{"formula": "C3H9IGe", "sg": "P2_1/m", "xc": "rVV10", "volume [A^3/atom]": 13}
{"formula": "Ba3 S1 Se2", "sg": "P-3m1", "xc": "r²SCAN", "calculated min. direct gap [eV]": 2.594}
{"formula": "Nd2CuO4", "sg": "I4/mmm", "xc": "PBEsol", "enthalpy of formation [eV per atom]": -2.7}
{"formula": "Cu2 O3 Sr1", "sg": "Cmmm", "case": "-3% uniaxial strain parallel to [001]", "xc": "LDA", "density of states within about 0.2 eV of the Fermi energy [states/eV per atom]": 0.307}
{"formula": "RbK2Cu3As2", "sg": "R-3m", "xc": "r²SCAN", "Debye temperature from elastic constants [K]": 208.3}
{"formula": "V3 W5", "sg": "Cmmm", "xc": "r²SCAN", "real refractive index (193 nm)": 1.204}
{"formula": "C12H10Cl2CdN2O4", "sg": "P-1", "xc": "vdW-DF-cx", "calculated band gap [eV]": 2.3}
{"formula": "O4 Ru1 Tl4", "sg": "C2/m", "xc": "HSE06", "maximum atom-resolved spin moment [μB]": 1.599}
{"formula": "C4 Ta2 V1 W1", "sg": "R-3m", "xc": "MACE-MPA-0 (machine-learned potential)", "enthalpy of formation [eV per atom]": -0.4}
{"formula": "Nb1 S6 V1 W1", "sg": "Cm", "xc": "rev-vdW-DF2", "calculated band gap [eV]": 0.0}
{"formula": "SnO", "sg": "Pmn21", "case": "-1% biaxial strain in the (100) plane", "xc": "r²SCAN+D3(BJ)", "electron effective mass [m₀]": 0.34}
{"formula": "Bi1 Sb1 Sn1 Te4", "sg": "P2_1/m", "case": "lattice fixed to that of GeBiSbTe4", "xc": "r²SCANh", "calculated min. direct gap [eV]": 0.762}